DFT results

K5AgO2Se (P4/mmm) by DFT (LDA) (remark: doubtful) -> harmonic mean of the directional hole effective masses 2.081 m_e
TiZrCN (P4/mmm) by DFT-r2SCAN (remark: without LO-TO splitting) -> highest-frequency Γ mode without LO–TO splitting 628 cm⁻¹
C₃H₆MoN₂O₆ (P2₁/m, No. 11), external pressure of 4.5 GPa by DD-RSH-CAM -> calculated energy band gap 5.39 eV
AlBiTe (Pnma, No. 62) by mBEEF -> strong-absorption onset (α = 10 μm⁻¹) 1.939 eV, 589 nm reflectivity 38.98 %, refractive index n (λ = 589 nm) 4.192, optical extinction coefficient at a wavelength of 589 nm 0.721, refractive index n (λ = 193 nm) 1.110, optical extinction coefficient at a wavelength of 193 nm 2.099
Pu2Pt2Sn (P4/mbm) by DFT-PBEsol -> ΔE_f -0.88 eV per atom
TaNbO4 (Pmn21), at 5 GPa by LAK -> DOS near E_F (about ±0.4 eV) 0.398 states/eV per atom
SrMoF6 (C2/m) by v2-sregTM -> DOS near E_F (about ±0.2 eV) 0.696 states/eV per atom, DOS spin polarization near E_F 100 %, maximum site-projected spin moment 1.693 μB
Re₃Pt₁₂Ni (P4/mmm, No. 123) by DFT-HSE06 -> DOS near E_F (about ±0.4 eV) 0.563 states/eV per atom, DOS spin polarization near E_F 23.79 %, maximum site-projected spin moment 2.215 μB
Al₃BP₄ (R3m, No. 160) by rSCAN (remark: doubtful: it includes the strain energy of another functional's geometry) -> ΔE_f -0.48 eV per atom
LaPtGeSi (Cmcm, No. 63) by DFT (LDA) -> calculated energy band gap 0.00 eV
Mn5Ni (Amm2), +1% uniaxial strain along [010] by DFT-PBEsol -> volume per atom 10.4 Å³ per atom
LaPS (Pnma), -1.5% uniaxial strain along [100] by DFT-HSE06 -> calculated minimum direct band gap 1.311 eV, strain energy per atom 2.328 meV per atom, σ (uniaxial, tension positive) -2.119 GPa